DFT results

[r²SCAN+rVV10//rev-vdW-DF2] reaction Al(hfac)* → Al* + hfac* on Ru(0001), hfac: hexafluoroacetylacetonate (remark: this method puts whole depositions too far uphill): reaction energy at infinite separation of the adsorbed species = 1.14 eV
[r²SCAN+rVV10] Mo(110)-(2×1)-O surface (0.5 ML, threefold hollow sites), reaction TiCl4 → TiCl3* + Cl* (dissociative adsorption), cell cross-section 1.12 nm² parallel to the surface (remark: not checked against measurements): ΔE_rxn from the separated reactants to the product = -2.53 eV, energy change from the separated reactants to the product, at the best site located = -3.11 eV